Calculated properties

formula & symmetry & case & theory & unit cell dimension a [Å] & unit cell dimension c [Å] & calculated density [g cm⁻³] & mean nearest-neighbour (NN) spacing [Å] & d$_{min}$(Ga–first shell) [Å] & longest Ga bond length in the first coordination shell [Å] \\
\hline
Ga2PBi & R3m & -3% uniaxial strain along [0001] & GGA-PBE & 4.240 & 20.36 & 5.961 & 2.476 & 2.352 & 2.741 \\